zinc blende gallium arsenide, complex formed by a vacancy on the Ga sublattice and interstitial H, charge 0, spin 1, about Cs symmetry
functional: PBEsol on HSE06 geometries
remark: the ground state is unsure; not a gapped ground state in this method
spin population summed over all As atoms: 1.63 electrons
spin population summed over all Ga atoms: 0.34 electrons
spin population summed over all H atoms: 0.03 electrons

alpha-quartz silica, As-on-Si substitution, charge 0, spin 1/2, about C2 symmetry
functional: r2SCAN on HSE06 geometries
remark: this charge is never the stable one
spin population summed over all As atoms: 0.39 electrons
spin population summed over all O atoms: 0.60 electrons
spin population summed over all Si atoms: 0.01 electrons

wurtzite GaN in P63mc, As on N's site next to a vacancy of N, charge 0, spin 1/2, about Cs symmetry
functional: PBEsol on HSE06 geometries
spin population summed over all As atoms: 0.00 electrons
spin population summed over all Ga atoms: 0.61 electrons
spin population summed over all N atoms: 0.39 electrons

monoclinic zirconia, As-on-O substitution, charge +2, spin 1/2, on the O site with 3 Zr at a mean 2.09 Å, about C1 symmetry
functional: PBEsol on HSE06 geometries
remark: this charge is never the stable one
spin population summed over all As atoms: 0.46 electrons
spin population summed over all O atoms: 0.35 electrons
spin population summed over all Zr atoms: 0.19 electrons

beta-silicon nitride, As-on-Si substitution, charge -2, spin 1/2, about C1 symmetry
functional: PBEsol on HSE06 geometries
remark: this charge is never the stable one
spin population summed over all As atoms: 0.52 electrons
spin population summed over all N atoms: 0.37 electrons
spin population summed over all Si atoms: 0.12 electrons

4H-silicon carbide, complex formed by an As-on-Si substitution and interstitial O, 4H polytype, charge 0, spin 1/2, on the quasi-cubic site of Si, about C1 symmetry
functional: DFT-HSE06
remark: this charge is never the stable one; probably depends on the cell's size
spin population summed over all As atoms: 0.01 electrons
spin population summed over all C atoms: 0.29 electrons
spin population summed over all O atoms: 0.01 electrons
spin population summed over all Si atoms: 0.69 electrons

diamond cubic Si in Fd-3m, As on Si's site next to Zn on Si's site, charge +1, spin 1, about C3v symmetry
functional: DD-PBE0 on HSE06 geometries
remark: the ground state is unsure; probably depends on the cell's size
spin population summed over all As atoms: 0.01 electrons
spin population summed over all Si atoms: 1.80 electrons
spin population summed over all Zn atoms: 0.19 electrons

β-gallium oxide in No. 12, As-on-O substitution, charge +2, spin 1/2, on the O site with 3 Ga at a mean 1.91 Å, about C1 symmetry
functional: DD-PBE0 on HSE06 geometries
remark: this charge is never the stable one
spin population summed over all As atoms: 0.56 electrons
spin population summed over all Ga atoms: 0.11 electrons
spin population summed over all O atoms: 0.33 electrons